First-principles data

HgS (space group Pnma) (temperature: 300) was studied in r²SCAN+rVV10, where its lattice thermal conductivity in its best direction at 300 K by the Boltzmann equation in r2SCAN equals 2.52 W/(m K), its mean lattice thermal conductivity with one isotope of each element at 300 K by the Boltzmann equation in r2SCAN equals 1.40 W/(m K), its share of the heat-carrying phonons' scattering that is by four-phonon collisions at 300 K by the Boltzmann equation in r2SCAN equals 30.8 %, its free path beyond which half of the heat is carried at 300 K by the Boltzmann equation in r2SCAN equals 5.4 nm, its lattice thermal conductivity along a at 300 K by the Boltzmann equation in r2SCAN equals 2.52 W/(m K) and its lattice thermal conductivity along b at 300 K by the Boltzmann equation in r2SCAN equals 0.73 W/(m K).
Within r²SCAN+U, Li2Mn2OF6 (space group P-1) is found to have a formation energy of -2.81 eV per atom.
Within r2SCAN, Dy6BiO12 (0001) (space group R-3) is found to have a surface energy of 0.94 J/m².
Within r2SCAN, Zn(OH)2·H2O (space group P31c) is found to have a density of 2.21 g/cm³, an energy above competing phases of 42 meV/atom and a cohesive energy of 3.57 eV/atom.
Within HSE06, K2Fe(SeO3)2 (space group R-3m) is found to have a highest vibration at Γ, without the longitudinal shift, in HSE06 of 841 cm⁻¹, a strength of the strongest infrared line in HSE06 of 1356 km/mol per formula unit, a strength per volume of all the infrared lines in HSE06 of 27.01 km/mol per Å³, a share of the strongest infrared line in the strength of all, in HSE06 of 30 % and a frequency of the strongest infrared line in HSE06 of 744 cm⁻¹.
BaAcC4 (space group C2/m) was studied in r2SCAN, where its volume equals 20.7 Å³ per atom.
Within r²SCAN with the gap of HSE06, with independent particles, ordered Ga0.6Al1.4Se3 (space group Cc) is found to have a film's extinction coefficient k at 193 nm of 2.02 and a film's refractive index n at 193 nm of 2.75.
vaterite lutetium borate (space group C2/c) was studied in PBE0, where its static dielectric constant equals 11.9.
In3TaSe4 (space group I-43m) was studied in r²SCAN+rVV10, where its computed least direct gap equals 1.86 eV.
stannite silver zinc tin sulfide was studied in r2SCAN, where its volume equals 22.9 Å³ per atom.
PbNi2V2O8 (lead nickel vanadate) (space group I41cd) was studied in r²SCAN+U, where its density equals 5.83 g/cm³ and its energy above competing phases equals -12 meV/atom.
Th3P4-type La3S4 (spin-orbit: if heavy) was studied in r²SCAN with the coupling to phonons, where its Sommerfeld coefficient γ in r2SCAN, with any correction for spin-orbit coupling equals 49.95 mJ/(mol K²).
Hf2Zr3Ir3 (space group P63/mcm) was studied in a learned potential, harmonic, on a structure that the potential relaxed and DFT didn't, where its lowest optical phonon at Γ (negative if imaginary) by a learned potential equals 36 cm⁻¹, its highest phonon at Γ without the LO shift by a learned potential equals 220 cm⁻¹, its lowest phonon among the waves that double the cell (negative if imaginary) by a learned potential equals 34 cm⁻¹, its most imaginary phonon (negative, or 0 if there is none) by a learned potential equals 0 cm⁻¹, its top of the phonon spectrum by a learned potential equals 221 cm⁻¹ and its mean phonon frequency by a learned potential equals 125 cm⁻¹.
Within r2SCAN, Li2CaTiO4 (space group I-42m) is found to have a formation energy of -2.93 eV per atom.
Within r2SCAN, CaGaC3 (space group Pmmm) is found to have a volume of 14.1 Å³ per atom.
Within HSE06, La3Au3Bi2Sb2 (space group I213) is found to have a net magnetic moment of 0.00 μB per atom.
Within r2SCAN, NaW3O8 (space group Amm2) is found to have a contrast of the reflectance between polarisations at 633 nm of 19 points, a mean ε2 of the transitions between bands from 800 to 2500 nm of 7.1, a mean absorption of a small sphere in water from 700 to 1350 nm of 5.5 μm² per μm³ and a mean absorption of a small sphere in water from 400 to 700 nm of 50.9 μm² per μm³.
Within HSE06, Ba2Ge3O8 (space group P-3) is found to have a computed band gap of 5.08 eV.
Sr2AgInP2H2 (space group Pccm) was studied in HSE06, where its computed least direct gap equals 1.91 eV.
CsGaBr4 (cesium tetrabromogallate) (space group Pna21) was studied in r2SCAN, where its formation energy equals -1.43 eV per atom.
Within r2SCAN, CsHf3SnBi4 (space group P6/mmm) is found to have a bulk modulus of 25 GPa.
YBiCl6 (space group R3) was studied in r2SCAN, where its formation energy equals -1.89 eV per atom.
CuVO2 (space group R-3m) (temperature: 300, grain: 50) was studied in Boltzmann equation in PET-OMat, on a structure that the potential relaxed and DFT didn't, where its mean lattice thermal conductivity at 300 K by the Boltzmann equation in a learned potential equals 16.10 W/(m K), its lattice thermal conductivity in its best direction at 300 K by the Boltzmann equation in a learned potential equals 22.57 W/(m K), its lattice thermal conductivity in its worst direction at 300 K by the Boltzmann equation in a learned potential equals 12.87 W/(m K), its ratio of the best direction's lattice thermal conductivity to the worst's at 300 K by the Boltzmann equation in a learned potential equals 1.75, its mean lattice thermal conductivity with one isotope of each element at 300 K by the Boltzmann equation in a learned potential equals 16.20 W/(m K) and its mean width of the phonons, as a share of their frequency, at 300 K by the Boltzmann equation in a learned potential equals 4.64 %.
Within r2SCAN, ordered TiGe0.25Si1.75 (space group P-1) is found to have a root-mean-square Fermi velocity of 4.54 10⁵ m/s, a plasma frequency along a of 3.37 eV, a plasma frequency along b of 2.44 eV and a plasma frequency along c of 3.27 eV.